First-principles data

Cs7Rb3Ag2Au8 (P4/mmm) (no spin) was studied in r²SCAN, where its density equals 6.45 g/cm³, its cohesive energy equals 2.26 eV/atom and its states at Fermi level equals 0.03 per eV per atom.
WOs<sub>3</sub> (P6<sub>3</sub>/mmc, hexagonal) was studied in r²SCAN, where its density equals 21.68 g/cm³, its energy above competing phases equals -48 meV/atom, its cohesive energy equals 8.13 eV/atom and its states at Fermi level equals 0.79 per eV per atom.
Within r²SCAN, K<sub>2</sub>CaMgP<sub>2</sub> (Ibam, orthorhombic) is found to have a density of 2.02 g/cm³, an energy above competing phases of 14 meV/atom and a cohesive energy of 2.92 eV/atom.
GdWO<sub>3</sub>N (Cc, monoclinic) was studied in r2SCAN+rVV10, where its density equals 8.74 g/cm³, its energy above competing phases equals 45 meV/atom and its cohesive energy equals 6.90 eV/atom.
Within GGA-PBE, Au<sub>4</sub>Zn (I4/m, tetragonal) is found to have a density of 16.33 g/cm³, a cohesive energy of 2.75 eV/atom and a states at Fermi level of 0.30 per eV per atom.
Rb<sub>3</sub>LiSb<sub>4</sub>O<sub>12</sub> (R3, rhombohedral) was studied in r²SCAN, where its density equals 4.74 g/cm³.
Th<sub>3</sub>B<sub>2</sub>C<sub>3</sub> (P2/m, monoclinic) was studied in r²SCAN, where its density equals 9.66 g/cm³, its energy above competing phases equals 2 meV/atom, its cohesive energy equals 7.17 eV/atom and its states at Fermi level equals 0.30 per eV per atom. As measured, it has a density of 9.94 g/cm³ (from unit cell).
Within r²SCAN, Zr3InC (Pm-3m) is found to have a density of 6.98 g/cm³, an energy above competing phases of 37 meV/atom, a cohesive energy of 6.06 eV/atom and a states at Fermi level of 0.45 per eV per atom.
Within r2SCAN+U, MnSiO<sub>3</sub> (C222<sub>1</sub>, orthorhombic) is found to have a density of 3.12 g/cm³. In experiments on MnSiO3 (rhodonite, P-1), the density is 3.7 g/cm³.
CaYbHf<sub>2</sub>O<sub>6</sub> (P2<sub>1</sub>/m, monoclinic) was studied in r²SCAN, where its density equals 8.71 g/cm³, its energy above competing phases equals 0 meV/atom and its cohesive energy equals 7.02 eV/atom.
Within r²SCAN, PaScSr₂O₆ (P2₁/c, monoclinic) is found to have a density of 6.24 g/cm³ and a cohesive energy of 6.75 eV/atom.
Within r²SCAN, Zr<sub>4</sub>Al<sub>2</sub>Pb (Cmmm, orthorhombic) is found to have a density of 7.12 g/cm³, an energy above competing phases of 91 meV/atom, a cohesive energy of 5.07 eV/atom and a states at Fermi level of 0.42 per eV per atom.
alpha-FeO(OH) was studied in r2SCAN+U+rVV10, where its density equals 4.28 g/cm³ and its energy above competing phases equals -16 meV/atom. Experiment gives FeO(OH) (Pnma) a density of 4.28 g/cm³ (goethite, specific gravity).
Within r²SCAN, Rb<sub>4</sub>NaYO<sub>4</sub> (I222, orthorhombic) is found to have a density of 3.95 g/cm³ and a cohesive energy of 3.79 eV/atom.
Within r²SCAN, Ra<sub>3</sub>In<sub>2</sub>O<sub>5</sub>Cl<sub>2</sub> (I4/mmm, tetragonal) is found to have a density of 7.35 g/cm³, an energy above competing phases of -7 meV/atom and a cohesive energy of 4.60 eV/atom.
MgInAlS<sub>4</sub> (I-4, tetragonal) was studied in GGA-PBE, where its density equals 2.89 g/cm³ and its energy above competing phases equals 20 meV/atom.
Within r2SCAN+U, FePa<sub>2</sub>O<sub>6</sub> (Immm, orthorhombic) is found to have a density of 9.13 g/cm³.
Cu<sub>2</sub>MgO<sub>4</sub> (P4<sub>2</sub>/m, tetragonal) was studied in r²SCAN, where its density equals 4.37 g/cm³ and its cohesive energy equals 4.13 eV/atom.
YMo<sub>4</sub>C<sub>4</sub> (I4/m, tetragonal) (no spin) was studied in r²SCAN, where its density equals 7.60 g/cm³, its cohesive energy equals 6.61 eV/atom and its states at Fermi level equals 0.52 per eV per atom.
FeMoF<sub>6</sub> (R-3, rhombohedral) was studied in r²SCAN, where its density equals 4.15 g/cm³, its energy above competing phases equals -37 meV/atom and its cohesive energy equals 4.59 eV/atom.
Within r2SCAN+rVV10, vanthoffite (Na<sub>6</sub>Mg(SO<sub>4</sub>)<sub>4</sub>) is found to have a density of 2.80 g/cm³, an energy above competing phases of -11 meV/atom and a cohesive energy of 4.52 eV/atom. Experimentally, it has a density of 2.694 g/cm³ (vanthoffite).
Within r²SCAN, MgBe<sub>2</sub>P<sub>2</sub> (P-3m1, trigonal) is found to have a density of 2.43 g/cm³, an energy above competing phases of -81 meV/atom and a cohesive energy of 3.79 eV/atom.
HgSnF<sub>6</sub> (R-3, rhombohedral) was studied in optB86b-vdW, where its density equals 5.96 g/cm³ and its energy above competing phases equals -34 meV/atom.
Cs<sub>2</sub>Sr<sub>9</sub>Te<sub>9</sub> (I4/mmm, tetragonal) (no spin) was studied in r2SCAN+rVV10, where its density equals 4.23 g/cm³, its cohesive energy equals 3.88 eV/atom and its states at Fermi level equals 0.252 per eV per atom.